Computed values

polar orthorhombic (Pca21) ZrO2 with Ca on 3.12% of the cation sites and W on 3.12% of the cation sites (fully relaxed, single Zr30CaWO64 SQS) was studied in DFT-LDA (remark: not checked against measurements), where its mean electronic dielectric constant equals 5.54.
Within HSE06 on r²SCAN geometries, an O atom (bonded to 4 In; 2.73 Å from the defect) at interstitial H (charge -1; as H on metal; nearest metals In at 1.9 Å, In at 1.9 Å, In at 3.1 Å, In at 3.3 Å and Zn at 3.4 Å) in amorphous In-Zn oxide (In:Zn = 5:1) (remark: such values missed their lab check; a learned potential made the glass; usually not the lowest form at this charge) is found to have a ¹⁷O quadrupolar coupling constant C_Q of 1.95 MHz.
A Ga atom (bonded to 2 O at 1.84 to 1.85 Å and 2 As at 2.42 to 2.46 Å; 1.9 Å from the defect's centre; 0.9 Å into the In0.5Ga0.5As from the interface) at an O vacancy (charge +2; at the interface) in a stack of Al2O3 on In0.5Ga0.5As(001) (cation-term.) was studied in HSE06 ΔSCF (remark: atoms' shifts narrowly missed their lab check; one small model of the interface; the alloy is an ordered stand-in), where its Ga 2p core-level shift relative to the mean binding energy inside defect-free In0.5Ga0.5As equals 0.03 eV.
Within r²SCAN+rVV10//rev-vdW-DF2, the reaction Ti(CH3NCH2)(N(CH3)2)* → Ti(N(CH3)2)* + CH3NCH2* on Al-terminated Al3Ti(110) precovered with 8.6 C per nm² (1.4 nm² cell) (remark: the same calculation in rev-vdW-DF2 missed its lab check on clean surfaces' barriers; the surface itself rearranges; the layer rearranges into a higher form than its reference, and a lower one may exist; the layer has a lower arrangement that the search missed; the barrier may be too high, as the path starts above the reactants' lowest state; may include a further rebuilding of the surface) is found to have a barrier height from the adsorbed reactant to the transition state of 1.76 eV.
the gas-phase reaction Hf(CH3)2Cp2 + Si(OH)(OSiH3)3 → Hf(CH3)2Cp(OH) + Si(OSiH3)3(cyclo[CHCHCHCHCH]) (second reactant: a molecular model of a lone silanol; surface modeled: silica) was studied in PW6B95-D3(BJ)//ωB97X-D3(BJ) (remark: not checked against measurements), where its enthalpy of reaction at 298 K equals 110.3 kJ mol⁻¹.
the reaction Ru(tmm)(CO)3(g) + 6 AlH3(N(CH3)3)(g) → RuAl6(s) + 6 N(CH3)3(g) + 4/3 CH3CHCH2(g) + 3 CO(g) + 8 H2(g) (tmm: trimethylenemethane) was studied in RPBE//rev-vdW-DF2 (remark: this method missed its lab check, putting depositions too far uphill), where its electronic reaction energy ΔE_r equals -2.05 eV, its Gibbs reaction energy at 200 °C, all gases at 1 bar each equals -9.35 eV, its Gibbs reaction energy at 300 °C, all gases at 1 bar each equals -10.78 eV and its Gibbs reaction energy at 400 °C, all gases at 1 bar each equals -12.22 eV.
N on Si's site with added H near the interface of HfO2 on Si(001) (8.2 Å into the Si from interface 2, the lower (001) face of Si against HfO2) was studied in r2SCAN meta-GGA (remark: one site in one model; the passivant doesn't stay bonded at the defect; not checked against measurements), where its energy gain on capture of a free H atom (positive if bound) without change of the charge state 0 equals 2.93 eV, its binding energy E_b with respect to a free H atom (E_F at the Si VBM, E_b > 0 if bound) equals 2.86 eV, its binding energy E_b with respect to a free H atom (E_F at Si mid-gap, E_b > 0 if bound) equals 2.93 eV and its binding energy relative to an isolated H atom with the Fermi level at the Si conduction band minimum (positive = bound) equals 2.87 eV.
Within HSE06 hybrid DFT, the complex formed by an Au substitutional and an In substitutional in diamond cubic silicon (charge q = 0, electron spin 1, symmetry ≈ C_3v) (remark: the ground state is unsure) is found to have a spin population summed over all Au atoms of 0.31 electrons, a spin population summed over all In atoms of 0.01 electrons and a spin population summed over all Si atoms of 1.68 electrons.
Within RPBE on r²SCAN geometries, a Zn substitutional on Si in trimolybdenum silicide (space group Pm-3n) (remark: not checked against measurements) is found to have a defect formation energy of dissolved Zn, chemical potentials fixed by bulk Zn and bulk Si of 1.15 eV.
The recoil ejection of H from the surface of Si0.5Ge0.5(100)-(2×1), with one H on each dimer atom, then modified (added HF: 4.9 per nm²) (kick along the outward normal to the H atom, which has 1 H-Ge bond to the surface and lies 0.91 Å below the highest atom, 1.22 nm² cell at 0 K) was studied in HSE06 on r²SCAN geometries (remark: not checked against measurements), where its frozen-geometry removal energy E_rem of neutral H equals 3.40 eV.
Within DFT (PBEsol), orthorhombic antipolar HfO2 (space group No. 61, Pbca) containing uncompensated oxygen vacancies on 3.12% of the O sublattice (in its most stable orientation for a coherent match to the (111) plane of the polar polymorph under +2% biaxial strain, Hf32O62 supercell) (remark: not checked against measurements) is found to have a film energy relative to the polar orthorhombic phase (Pca2_1) film of -9.1 meV per formula unit.
the gas-phase protolysis SiF(CH3)3 + HF → SiF2(CH3)2 + CH4 was studied in transition-state theory with Eckart tunneling on ωB97M-V//ωB97X-D3(BJ) (remark: this method missed its lab check on rates), where its log10 of the per-collision reaction probability at 100 °C in the high-pressure limit equals -21.0, its log10 of the per-collision reaction probability at 200 °C in the high-pressure limit equals -17.5, its log10 of the per-collision reaction probability at 300 °C in the high-pressure limit equals -15.2 and its log10 of the per-collision reaction probability at 400 °C in the high-pressure limit equals -13.5.